Calculated properties

[SG4] MoNb₇ (space group I4/mmm): electronic DOS in a window of about ±0.2 eV centered on the Fermi energy = 1.321 states/eV per atom
[GGA-PBEsol] Sc₃Sb₂Te, film with its surfaces parallel to the (010) planes, about 12 Å thick ({110} on the underlying cubic axes), with As for the outermost Sb: electronic DOS in a window of about ±0.2 eV centered on the Fermi energy = 0.756 states/eV per atom
[rev-vdW-DF2] MnS₂ (space group R-3m), freestanding sheet, 3 layers: electronic DOS in a window of about ±0.2 eV centered on the Fermi energy = 0.455 states/eV per atom, degree of spin polarisation around E_F = -15.53 %, highest spin moment of any atom = 2.720 μ_B
[HSE06 hybrid DFT] SnPd₅(010) surface (space group C2/m), 8.0 Å film: electronic DOS in a window of about ±0.2 eV centered on the Fermi energy = 0.369 states/eV per atom